Formula	Space group	System	Functional	Remark	Result
a-Si₃N₄ slab terminated by NH₂ (4.3 nm⁻²) and NH (4.3 nm⁻²)	-	reaction [C5H7O2]* + Ru(dmpd)2 → dmpd* + [C5H7O2]Ru(dmpd) (Ru(dmpd)2 = bis(2,4-dimethylpentadienyl)ruthenium) at a full inhibitor layer of acetylacetone (enol) (bound by Hacac + NH2* → C5H7O2* + NH3; 3.4 per nm²), slab cell with a surface area of 1.16 nm²	optB88-vdW//r2SCAN+rVV10	not checked against measurements; from a constrained structure, not a true saddle; its edge-sharing tetrahedra may be unusually reactive; one patch of a glass that a learned potential made; the slab has a lower form	ETS relative to the separated reactants 6.89 eV; activation barrier from the adsorbed state 7.80 eV
free-standing (100) slab of tetragonal (P42/nmc) Hf₀.₅Zr₀.₅O₂ with 8 cation layers	-	Miller indices referred to a 3.6 × 3.6 × 5.2 Å cell, alternating Hf and Zr planes, under -3% biaxial strain, clean surfaces	r2SCAN+rVV10	not checked against measurements; the film left that phase as it relaxed, and what it became depends on the search	d_7,8 (cation layers numbered from the higher-E_vac surface) 1.660 Å
Si(100)-(2×1), with one F on each dimer atom	-	etch step (*Si)2GeF2 + HF(g) → (*Si)GeF3 + *SiH (HF breaking the Ge-Si back bond; once the site has reacted with 1 F2; Ge in place of the reacting Si atom), 1.18 nm² cell	HSE06-D3(BJ)//r2SCAN+rVV10	r2SCAN+rVV10 missed its lab check on barriers	activation energy from the adsorbed state 1.91 eV; transition state energy with respect to the separated reactants 1.65 eV; Eb,rev 1.70 eV; overall barrier (largest rise from any state to a later one) 1.91 eV
the reaction Ta(NH3)Br4* → TaBr4* + NH3* on N-terminated ε-TaN(10-11)	-	-	RPBE//rev-vdW-DF2	-	forward activation barrier from the adsorbed reactant 1.14 eV
titanium	P6₃/mmc	Co_Ti at the prismatic ⟨a⟩ edge dislocation, Burgers vector b = 1/3⟨11-20⟩, dislocation line ∥ [0001], glide plane (11̄00), defect spacing along the line 9.2 Å	DFT (PBEsol)	-	distance between Co and its closest neighboring atom in the bulk 2.42 Å; Löwdin atomic charge on Co (bulk) 0.20 e
clean TiN(100) surface	-	MoCl5 adsorbed on a full inhibitor layer of pyridine (bound by pyridine → C5H4N* + ½ H2; 4.5 per nm²), slab cell with a surface area of 1.78 nm²	transition-state theory on rev-vdW-DF2//r2SCAN+rVV10	not checked against measurements; each molecule is taken to wait as the bound ion; its electronic state is in doubt; the adsorbed precursor is ionized, so this holds only at about one per cell; with estimated vibrations	activation energy for molecular desorption from the Arrhenius equation at 400 °C 1.82 eV; base-10 logarithm of the rate constant for desorption of the intact molecule in s⁻¹ at 250 °C -0.7; base-10 logarithm of the rate constant for desorption of the intact molecule in s⁻¹ at 400 °C 3.2; base-10 logarithm of the rate constant for desorption of the intact molecule in s⁻¹ at 550 °C 5.7
wz-AlN:Mg,Sn with 8.33% Mg and 8.33% Sn as percentages of all cation sites	-	cell and ions relaxed to zero stress, single Al₄₀Mg₄Sn₄N₄₈ SQS cell	r2SCAN+rVV10	-	open-circuit longitudinal sound velocity along the c axis 9.98 km/s
Al(CH₃)F₂(a) → AlF₂(a) + CH₃(a) on the tungsten (110) surface	-	-	rev-vdW-DF2	this method missed its lab check; no saddle, as the path falls straight to the products; the top lies below the separated reactants or products	maximum energy along the proposed reaction path, relative to the adsorbed reactant -0.05 eV; barrier along the proposed path, relative to the gas-phase reactant -1.91 eV